Computed values

According to PBEsol + transition-state theory with r2SCAN vibrations, orthorhombic nickel monosilicide (NiSi) in Pnma (off-stoichiometric, +0.2 at.% Si) (remark: the same calculation in r2SCAN missed its lab check on diffusion in compounds; a lower path may exist) has a Arrhenius activation energy at 300 °C of the net-transport (not tracer) diffusivity of Ni (along a) of 2.15 eV, a log10 of the net-transport (not tracer) diffusivity of Ni in cm²/s at 100 °C (along a) of -33.4, a log10 of the net-transport (not tracer) diffusivity of Ni in cm²/s at 300 °C (along a) of -23.1 and a log10 of the net-transport (not tracer) diffusivity of Ni in cm²/s at 400 °C (along a) of -20.3.
At the RPBE + transition-state theory with r2SCAN vibrations level, orthorhombic dinickel silicide (Ni2Si) in Pnma (stoichiometric compound) (remark: the same calculation in r2SCAN missed its lab check on diffusion in compounds; a lower path may exist) shows a Arrhenius activation energy at 300 °C of the net-transport (not tracer) diffusivity of Ni (along c) of 1.76 eV, a log10 of the net-transport (not tracer) diffusivity of Ni in cm²/s at 100 °C (along c) of -25.7, a log10 of the net-transport (not tracer) diffusivity of Ni in cm²/s at 300 °C (along c) of -17.3 and a log10 of the net-transport (not tracer) diffusivity of Ni in cm²/s at 400 °C (along c) of -15.0.
According to PBEsol + transition-state theory with r2SCAN vibrations, Ni5Al3 in Cmmm (stoichiometric crystal, with the a axis shorter than b) (remark: the same calculation in r2SCAN missed its lab check on diffusion in compounds; a lower path may exist) has a Arrhenius activation energy at 300 °C of the net-transport (not tracer) diffusivity of Ni (along b) of 2.41 eV, a log10 of the net-transport (not tracer) diffusivity of Ni in cm²/s at 100 °C (along b) of -34.1, a log10 of the net-transport (not tracer) diffusivity of Ni in cm²/s at 300 °C (along b) of -22.7 and a log10 of the net-transport (not tracer) diffusivity of Ni in cm²/s at 400 °C (along b) of -19.6.
At the RPBE + transition-state theory with r2SCAN vibrations level, trigonal Ni2Al3 in P-3m1 (off-stoichiometric, +0.2 at.% Ni) (remark: the same calculation in r2SCAN missed its lab check on diffusion in compounds; leaves out a mechanism that could be faster; a lower path may exist) shows a Arrhenius activation energy at 300 °C of the net-transport (not tracer) diffusivity of Ni (along c) of 3.61 eV, a log10 of the net-transport (not tracer) diffusivity of Ni in cm²/s at 100 °C (along c) of -46.8, a log10 of the net-transport (not tracer) diffusivity of Ni in cm²/s at 300 °C (along c) of -29.8 and a log10 of the net-transport (not tracer) diffusivity of Ni in cm²/s at 400 °C (along c) of -25.1.
At the RPBE + transition-state theory with r2SCAN vibrations level, Ni3Si in Pm-3m (0.2 at.% excess Si) (remark: the same calculation in r2SCAN missed its lab check on diffusion in compounds; uses lower magnetic states in which it wasn't relaxed) shows a Arrhenius activation energy at 300 °C of the net-transport (not tracer) diffusivity of Ni of 2.02 eV, a log10 of the net-transport (not tracer) diffusivity of Ni in cm²/s at 100 °C of -28.7, a log10 of the net-transport (not tracer) diffusivity of Ni in cm²/s at 300 °C of -19.2 and a log10 of the net-transport (not tracer) diffusivity of Ni in cm²/s at 400 °C of -16.6.